DFT results

[PBE+D3(BJ)] ordered SnSe1.25S0.75 [Cm, monoclinic], 2D sheet, 1L (remark: doubtful): ionisation energy = 6.07 eV
[GGA-PBEsol] SnGe [R-3m], (11-20) surface, 6.5 Å film, hydrogen-capped: ionisation energy = 4.67 eV